MACE-MPA-0 (machine-learned potential) predicts that hcp Hf (space group P6_3/mmc) has a shear modulus (VRH average) of 50.49 GPa, a VRH Young's modulus of 132.7 GPa, a C11 of 168.0 GPa, a C12 of 81.86 GPa, a C13 of 89.83 GPa and a C33 of 221.6 GPa. Experimentally, Hf (P63/mmc) has a shear modulus of 55.8 GPa (hcp), a Young's modulus of 138 GPa (hcp), a C11 of 181.1 GPa (α, hcp, single crystal, 298 K, adiabatic), a C12 of 77.2 GPa (hcp, single crystal, 298 K, contains 4.1 mass% Zr), a C13 of 66.1 GPa (α, hcp, single crystal, 298 K, adiabatic) and a C33 of 197 GPa (hexagonal, single crystal, 298 K).
MACE-MPA-0 (machine-learned potential) gives Ti2PdAg (space group Pmm2) a shear modulus (VRH average) of 23.97 GPa, a VRH Young's modulus of 67.74 GPa, a Hill-averaged Poisson ratio of 0.413, a polycrystalline P-wave velocity of 4.526 km/s, an isotropic aggregate V_S of 1.743 km/s and a Debye temperature from elastic wave velocities of 232.0 K.